Calculated properties

rev-vdW-DF2 run on CdCl2-type NiCl2 (remark: open d shells are described poorly without a U) finished: highest phonon frequency, without LO-TO splitting = 262 cm-1, zero-point energy = 0.035 eV/atom, vibrational entropy at 298 K per mole of formula units = 91.7 J/(mol K)
ωB97M-V//ωB97X-D3(BJ) run on gas-phase dissociation GaMe2Cl⁺ → GaMe2 + Cl⁺ (remark: not checked against measurements) finished: dissociation energy at 0 K = 8.30 eV
LDA on r2SCAN+rVV10 geometries run on short-circuited TiN(111)/HfO2(001)/TiN(111) capacitor with a polar Pca2_1 film and Ti-terminated electrodes, 6 cation planes thick, rock-salt TiN strained to fit the film, abrupt single-domain model, polarization counted from cubic fluorite (remark: the same calculation in r2SCAN+rVV10 missed its lab check; the film is so thin that its interfaces distort its middle; includes any change in the interface's bonding) finished: change in the electron barrier on polarization switching (pointing away from the electrode minus toward it) = -0.09 eV
r2SCAN+rVV10//rev-vdW-DF2 run on the reaction Pt(MeCp)(CH3)2* → Pt(CH3)2* + (MeCp)* on Pt(111) (remark: the same calculation in rev-vdW-DF2 missed its lab check) finished: activation barrier from the adsorbed reactant = 0.43 eV
r2SCAN with semicore states run on amorphous InGaZnO4 with a low mass density of 5.53 g cm⁻³, Zn atom (bonded to 5 O at 1.92 to 2.33 Å), defect-free, quenched sample 2 (remark: such values missed their lab check; a learned potential made the glass) finished: quadrupole coupling C_Q of ⁶⁷Zn = 18.3 MHz
ωB97M-V//r2SCAN+rVV10 run on amorphous SiO2 with 4.1 OH/nm², MoO2Cl2 adsorbed on a full inhibitor layer of pyridine (bound by pyridine → pyridine*; 2.1 per nm²), 1.45 nm² cell (remark: not checked against measurements; one patch of a glass that a learned potential made; the slab has a lower form) finished: molecular adsorption energy (negative if bound) = -1.15 eV
r2SCAN on r2SCAN+rVV10 geometries run on polar o-phase (Pca21) Hf0.5Zr0.5O2 (111) film with 3 layers of metal ions and vacuum on both sides, polar axis c, Hf and Zr in alternate planes, 1×2 cell, with 1 × (O²⁻ added on the positive face and O²⁻ taken off on the negative face) per 91 Å² cell (remark: not checked against measurements) finished: surface energy (mean of both faces) = 1.32 J/m², energy relative to the bulk monoclinic (P21/c) phase = 680.2 meV per cation, energy of the crystal that it was cut from relative to the bulk monoclinic (P21/c) phase = 54.6 meV per cation, energy change from the bare film (per pair of charges put on the faces, negative if favorable) = -0.324 eV, vacuum level at the polarization's positive face minus that at its negative face = 0.16 eV
ωB97M-V//ωB97X-D3(BJ) run on gas-phase abstraction Cu(iPr-amd) + CH3 → Cu(CH3CH(CH2)NC(CH3)NCH(CH3)CH3) + CH4, iPr-amd: N,N'-diisopropylacetamidinate (remark: this method missed its lab check on activation energies) finished: activation enthalpy at 298 K (from separated reactants, doublet path) = 37.3 kJ/mol
r2SCAN+rVV10 run on amorphous Al2O3 with 7.2 OH/nm², reaction MoCl5 → MoCl4* + Cl* at a full inhibitor layer of butylsilane (bound by SiH3(nBu) + H* → SiC4H11* + H2; 2.7 per nm²), 1.11 nm² cell (remark: an unconfirmed saddle; one patch of a glass that a learned potential made; the slab has a lower form) finished: Bader charge of the reacting Al atom at the transition state = 2.57 e, Bader charge of the reacting O atom at the transition state = -1.31 e, Bader charge of the reacting Mo atom at the transition state = 2.18 e, Bader charge of the reacting Cl atom at the transition state = -0.67 e
r2SCAN+rVV10 run on InMe3 on the adsorbate-free Cu(111) surface, coverage 1.14 per nm², intact (remark: at best metastable, as a reacted form is lower in r2SCAN+rVV10) finished: shortest bond from adsorbate In to surface Cu = 2.81 Å, largest change in In-C bond length on adsorption = 0.047 Å
LAK on r2SCAN geometries run on amorphous In-Zn mixed oxide with a molar In-to-Zn ratio of 1:1, O atom (of a hydroxyl; neighbours Zn at 2.04 Å (which has 4 O), Zn at 2.12 Å (4 O), Zn at 2.21 Å (5 O); H at 0.972 Å; 0.97 Å from the defect) at interstitial H (charge -1; as a hydroxyl; nearest metals Zn at 2.4 Å, Zn at 2.6 Å, Zn at 2.7 Å, Zn at 2.7 Å and Zn at 2.9 Å) (remark: such values missed their lab check; a learned potential made the glass; it may ionize in a larger cell; metals trap two of the electrons, and in HSE06 such forms are almost never as stable as charge +1; includes a lasting rearrangement of the glass) finished: quadrupole coupling C_Q of ¹⁷O = -6.17 MHz, field-gradient asymmetry η = 0.71
r2SCAN+rVV10 run on clean Ru(0001) surface, C atom (bonded to 2 H and 2 C; one of 2 alike) of intact adsorbed (benzene)(1,3-cyclohexadiene)ruthenium, coverage 0.99 per nm² (remark: partly dissociated, with a bond stretched by over 18%; at best metastable, as a reacted form is lower) finished: shortest bond length C-H = 1.09 Å, longest bond length C-H = 1.10 Å, shortest bond length C-C = 1.52 Å, longest bond length C-C = 1.53 Å, height above the adsorbate-free surface's top heavy atom = 4.4 Å
r2SCAN meta-GGA run on amorphous 3:1:1 indium-gallium-zinc oxide, In atom (with a share of the trapped electrons; neighbours O at 2.13, 2.14, 2.18 and 2.22 Å; nearest metal In at 3.24 Å; 1.91 Å from the defect) at an O vacancy (charge 0; the missing O was bonded to 3 In; nearest metals In at 1.9 Å, In at 1.9 Å, In at 2.0 Å, Ga at 3.5 Å and In at 3.8 Å) (remark: not checked against measurements; a learned potential made the glass; with the core hole its sign may differ) finished: initial-state In 1s binding-energy shift (relative to its element's mean in the defect-free film) = 0.63 eV, initial-state In 1s binding-energy shift (relative to the same atom without the defect) = 0.56 eV
ωB97M-V//ωB97X-D3(BJ) run on gas-phase conversion of SiH2I2 to SiH2IOCH3 via protonolysis by CH3OH with release of HI finished: Eckart tunneling factor at the highest transition state (100 °C) = 1, Eckart tunneling factor at the highest transition state (200 °C) = 1, Eckart tunneling factor at the highest transition state (300 °C) = 1, Eckart tunneling factor at the highest transition state (400 °C) = 1
r2SCAN meta-GGA run on β-Ga2O3 (C2/m) with Se on 2.78% of the O sites (1.6×10²¹ cm⁻³), periodic array of neutral dopants, site beside 3 Ga (1 of them tetrahedral), at the undoped r2SCAN lattice, no spin-orbit coupling (remark: not checked against measurements) finished: dopant scattering potential for electrons (rms matrix element times cell volume, between states 0.67 Å⁻¹ apart and 1.21 eV from the band edge) = 23 eV Å³
r2SCAN meta-GGA run on amorphous 4:2:3 indium-gallium-zinc oxide, O atom (bonded to 3 In and 1 Zn; 3.96 Å from the defect) at an O vacancy (charge +2; the missing O was bonded to 2 In, 1 Ga and 1 Zn; nearest metals Zn at 2.0 Å, In at 2.2 Å, Ga at 2.3 Å, In at 2.6 Å and Zn at 3.1 Å) (remark: not checked against measurements; a learned potential made the glass; without the cell's charged background, about 0.2 eV higher per unit of positive charge; with the core hole its sign may differ) finished: initial-state O 1s binding-energy shift (relative to its element's mean in the defect-free film) = -0.29 eV, initial-state O 1s binding-energy shift (relative to the same atom without the defect) = -0.14 eV
optB88-vdW//rev-vdW-DF2 run on CH2CCHCH/PtSi(011), Si-terminated, axes b < a < c (remark: the same calculation in rev-vdW-DF2 missed its lab check) finished: formation energy (against CH4(g) and H2(g)) = 3.75 eV
HSE06 hybrid DFT run on baddeleyite-type HfO2, Rh_i, net spin 1 μB at charge +2 and 0 μB at charge +1 finished: transition level above valence band (+2/+1) = 2.21 eV, transition level below conduction band (+2/+1) = 3.51 eV
r2SCAN meta-GGA run on amorphous Ga-Zn mixed oxide with a molar Ga-to-Zn ratio of 1:2, Ga atom (bonded to 4 O; 3.63 Å from the defect) at an O vacancy holding one H (charge +1; as H on metal; the missing O was bonded to 2 Ga and 2 Zn; nearest metals Ga at 1.7 Å, Zn at 2.5 Å, Zn at 2.7 Å, Zn at 3.4 Å and Ga at 3.6 Å) (remark: such values missed their lab check; a learned potential made the glass; includes a lasting rearrangement of the glass) finished: quadrupole coupling C_Q of ⁷¹Ga = 19.0 MHz, field-gradient asymmetry η = 0.74
CCSD(T)//ωB97X-D3(BJ) run on gas-phase dissociative ionization e⁻ + ZrMeCl → ZrCl + CH3⁺ + 2 e⁻ (remark: not checked against measurements; a ground state's spin is unsure) finished: thermochemical threshold energy at 0 K = 12.98 eV
r2SCAN+rVV10//rev-vdW-DF2 run on MoH(CO) on the (110) surface of molybdenum (remark: the same calculation in rev-vdW-DF2 missed its lab check) finished: formation energy (against Mo(s), CH4(g), H2O(g) and H2(g)) = 0.89 eV
r2SCAN+rVV10 on rescaled rev-vdW-DF2 geometries run on inward diffusion of O at the Ir(111) surface, the most weakly bound atom of an adsorbed layer of 10.3 O atoms/nm² (6 per cell), with the others left on the surface, from its most stable site on the surface to that up to 2.15 Å deep (remark: not checked against measurements; the saddle leads to a state with a displaced host atom) finished: overall barrier (without zero-point energy) = 2.55 eV
ωB97M-V//PBE0-D3(BJ) run on gaseous Ru(C5Me5)2 finished: ground-state spin multiplicity = 1
r2SCAN+rVV10 run on Si0.5Ge0.5(100)-(2×1), with one H on each dimer atom, after replacing 4.9 H per nm² by Br, removal of one surface atom as SiBr(g), 1.23 nm² cell (remark: not checked against measurements; an upper bound; one random arrangement of the alloy) finished: removal energy (at the easiest site found, with any ligands taken from the surface) = 5.70 eV